Computed values

MACE-MPA-0 (machine-learned potential) gives cubic zinc indium selenide [Fd-3m] a structural energy difference relative to the I-4 form of 56.81 meV per atom. DFT-LDA predicts that stannite-type CZTS has a structural energy difference relative to the I-4 form of 2.65 meV per atom. PBE+D3 gives LiH2N [P42/ncm] (remark: doubtful: it includes the strain energy of another functional's geometry) a structural energy difference relative to the I-4 form of 19.11 meV per atom.